Computed values

HSE predicts that orthorhombic NbW2Ge2Si4 in Fmm2, #42 (under uniaxial strain of -2.25% in the [010] direction) has a density of states within about 0.2 eV of the Fermi level of 0.237 states/eV per atom.